1. Ti-alloyed polar Pca2₁ Hf₀.₅Zr₀.₅O₂ with Ti on 6.25% of cation sites, biaxially strained (+1%) (001) film, single Hf₁₅Zr₁₅Ti₂O₆₄ SQS, coherent polarization reversal, O-crossing path through Pbcm (cation planes traversed): DFT-LDA (remark: the same calculation in r2SCAN+rVV10 missed its lab check; real films switch at far lower fields) E_c,int from the path's maximum slope, forward direction 15.1 MV/cm, intrinsic coercive field from max. dE/dP along the path, backward switching 15.3 MV/cm
2. the aqueous cleavage of the Si-O bond of Si(OH)3-OSi(OH)3 (a cluster model of SiO2) by HF with H3PO4, 3 further explicit waters, etchant at 1 mol/L, its parts already together, associative path: LC-ωPBE-D3(BJ)/SMD//B3LYP-D4 (remark: this method missed its lab check) Gibbs energy change ΔG for forming the prereaction complex from the separated reactants at 25 °C 19.9 kJ/mol, Gibbs energy of activation for TS1 measured from the separated reactants (Si-F formation and H transfer, 25 °C) 61.7 kJ/mol, Gibbs energy change from the separated reactants to the first intermediate (adduct) at 25 °C 32.5 kJ/mol, free energy of intermediate 2 (an adduct) with respect to the isolated reactants at 25 °C 31.3 kJ/mol, G(TS3, Si-O breaking) − ΣG(isolated reactants) at 25 °C 41.9 kJ/mol, product-complex free energy at 25 °C, referenced to the free reactants 7.7 kJ/mol
3. TaCl5 adsorbed on TiN(111), with a full layer of O in the places of the next N, and H on one O in three, coverage 1.08 per nm², intact: vdW-DF2 (remark: an idealized termination; a bond of the surface opens) shortest interfacial Cl-Ti bond, adsorbate Cl to substrate Ti 2.44 Å
4. gas-phase reaction Ti(NMe2)4 + HF → TiF(NMe2)3 + HNMe2: r2SCAN-D4//PBE0-D3(BJ) (remark: not checked against measurements) ΔH_rxn at 298 K -117.7 kJ/mol
5. α-cristobalite SiO2(101) with 4.9 single silanols per nm², I atom (in H2HfI2N; bonded to Hf; one of 2 alike) of the adsorbed product of the step O-HfI3* + NH3 → O-HfI2(NH2)* + HI (earlier: HfI4 binds at O-H and loses I as HI), coverage 0.61 per nm²: r2SCAN on r2SCAN+rVV10 geometries (remark: the product may have lower forms) Bader charge on I in the ground state -0.54 e, Bader charge on I in the core-hole state, including the charge of the hole 0.16 e, gain in QTAIM electron population of the adsorbate due to the core hole (exaggerates the charge transfer) 0.13, range of initial-state I 3d5/2 core-level shifts among like atoms (max − min) 0.25 eV
6. SiCl₃F on the Si-terminated (10-12) surface of TaSi₂: rev-vdW-DF2 ΔE_ZPE upon adsorption 0.02 eV, total net Bader charge summed over the adsorbate atoms -0.04 e, adsorption-induced work function change at a coverage of one adsorbate per 1.53 nm² 0.06 eV, upper end of the adsorbate's harmonic vibrational spectrum 900 cm⁻¹
7. Li₂AgSn [F-43m]: RPBE (remark: not checked against measurements) ballistic conductance per unit area across the (001) plane 0.593 ×10¹⁵ S/m², ballistic conductance per unit area across the (110) plane 0.587 ×10¹⁵ S/m², ballistic conductance per unit area across the (111) plane 0.599 ×10¹⁵ S/m², orientation-averaged ballistic conductance per unit area 0.593 ×10¹⁵ S/m²
8. GeCl(OH)⁻(g) → Ge(OH)⁻(g) + Cl(g): ωB97M-V//ωB97X-D3(BJ) (remark: not checked against measurements) D(0 K) 4.51 eV
9. neutral THF loss from gaseous SnF₄(thf) upon electron attachment to give SnF₄⁻, thf: tetrahydrofuran: B2GP-PLYP-D3(BJ)//ωB97X-D3(BJ) (remark: not checked against measurements) thermochemical threshold at 0 K -1.36 eV
10. bare Mo(110) surface, intact adsorbed NF3, surface coverage 0.89 nm⁻²: r2SCAN on r2SCAN+rVV10 geometries (remark: at best metastable, as a reacted form is lower) work function after adsorption 4.51 eV
11. gold [Fm-3m], migration of a substitutional Sn impurity atom into a neighboring V_Au, hop length 2.92 Å, hop vector (0, 0.5, 0.5) in units of the lattice vectors a, b, c: GGA-PBEsol (remark: not checked against measurements) saddle-point energy relative to the initial state 0.47 eV
12. Si(100)-(2×1), with one OH and one H on each dimer, and every OH on the same side of the row, etch step (*Si)2(*SiH)Si(OH) + HF(g) + H2O(g) → (*Si)2SiF(OH) + *SiH2 + H2O(g) (HF breaking the Si-Si dimer bond, with H2O as the proton's relay), 1.18 nm² cell: r2SCAN+rVV10 (remark: not checked against measurements) E_coads of both molecules before reaction (negative if bound) -1.19 eV, reaction energy at infinite separation of both reactants and products -1.52 eV